Crystal  Symmetry  Case  Method  Remark  Result
wurtzite AlN  P63mc  Na on Al's site, in its lowest form at each charge  DFT (r2SCAN)  not checked against measurements  ε(0/−) − E_v 0.94 eV; pressure coefficient of the (0/-1) transition level relative to the valence band maximum 0 meV/GPa; d[E_C − ε(0/-1)]/dP 42 meV/GPa
hydroxylated monoclinic ZrO₂(-111), with 4.5 bridging OH per nm², after replacing 3.0 OH per nm² by Br  -  1.33 nm^2 surface supercell  rev-vdW-DF2//r2SCAN+rVV10  -  ΔV_vac relative to the unmodified surface, referenced to the bulk-like potential in the slab interior 1.16 eV
zinc oxide  -  Mn-for-Zn substitution  DD-RSH-CAM  this method missed its lab check  maximum stable charge state 2 e; lowest stable charge state q 0.00 e
antiparallel bilayer of WSi2N4 in AbBcBbA CbBaBbC stacking  -  stacking order: bottom → top, anions: uppercase  optB86b-vdW  not checked against measurements  E_v vs. top-surface vacuum level -5.282 eV; conduction band minimum relative to the top vacuum level -3.233 eV
the gas-phase reaction MoH2Cp2 + SiH3NHSiH3 → MoH(N(SiH3)2)Cp2 + H2  -  second reactant: a molecular model of an imide bridge; surface modeled: silicon nitride  PW6B95-D3(BJ)//ωB97X-D3(BJ)  not checked against measurements  enthalpy change from reactants to products at 298 K -1.6 kJ mol⁻¹
clean Ge(001)-2×1, strained by +1.5% in its plane  -  reaction Si2H6(g) → Si2H5* + H* (dissociative adsorption) at the two atoms of one dimer (bare Ge and bare Ge), 2.64 nm² cell  RPBE//r2SCAN+rVV10  r2SCAN+rVV10 missed its lab check on barriers  activation energy from the adsorbed state 0.30 eV; apparent barrier referenced to separated reactants 0.67 eV; E_a,rev 1.46 eV; energetic span of the reaction path (largest rise from any state to a later one) 0.67 eV
neutral Li atom interacting with a neutral Be atom in vacuum  -  lowest-energy state found, μ > 0 for Be(δ+) polarity  scalar-relativistic r2SCAN  -  dipole moment function μ(R) at R = 0.25 Å -0.19 D; dipole moment function μ(R) at R = 0.3 Å -0.35 D; dipole moment function μ(R) at R = 0.35 Å -0.50 D; dipole moment function μ(R) at R = 0.4 Å -0.63 D; dipole moment function μ(R) at R = 0.45 Å -0.77 D; dipole moment function μ(R) at R = 0.5 Å -0.90 D
gaseous NMe2Pr  -  name: N,N-dimethylpropylamine  CCSD(T)//ωB97X-D3(BJ)  -  vertical IE 8.36 eV; adiabatic ionization energy (AIE) 7.63 eV
OH adlayer on the Si-terminated ZrSi₂(021) surface (c < a < b)  -  cell cross-section 0.92 nm^2  optB88-vdW//rev-vdW-DF2  not checked against measurements; the surface itself rearranges  adsorbate formation energy averaged over the layer, 8.7 nm⁻², with chemical potentials set by H₂O(g) and H₂(g) -1.26 eV
missing O atom near the interface of amorphous Al₂O₃ with amorphous SiO₂  -  with the Fermi level at the a-Al₂O₃ VBM and O₂ molecules as reference state, 0.1 Å into a-SiO₂ from interface 2, bonds to 1 aluminum and 1 silicon  DFT (r2SCAN)  one site in one model; a nearby site is lower; a lower state of another sort isn't counted; includes a wider rearrangement of the stack; not converged with the cell's size; not checked against measurements  defect formation energy E_f for q = +2 3.70 eV
amorphous In-Ga-Zn oxide (In:Ga:Zn = 10:1:1)  -  Zn atom (neighbours O at 1.89, 1.96, 1.97 and 1.98 Å; nearest metal In at 2.91 Å), defect-free, quenched sample 3  HSE06 ΔSCF on r2SCAN geometries  not checked against measurements; a learned potential made the glass  ΔE_B(Zn 2p) with respect to the pristine-film Zn average 0.00 eV
dissociative ionization channel e⁻ + Cu(OAc) → OAc⁺ + Cu + 2e⁻ (gas phase, rearranged cation)  -  -  r2SCAN-D4//ωB97X-D3(BJ)  not checked against measurements  thermochemical threshold E_th(0 K) 11.16 eV